antipolar orthorhombic (Pbca) ZrO2 with Ca on 3.12% of the cation sites and compensating vacancies on 1.56% of the O sites, clamped to the polar phase's (111) plane at +3% biaxial strain, in its own lowest orientation, one quasi-random Zr31CaO63 cell | r2SCAN+rVV10 | effective coordination number around Ca 6.2 | mean bond distance of Ca to its bonded neighbours 2.361 Å | effective coordination number around Zr 6.6 | mean bond distance of Zr to its bonded neighbours 2.162 Å | effective coordination number around O 3.4 | mean bond distance of O to its bonded neighbours 2.164 Å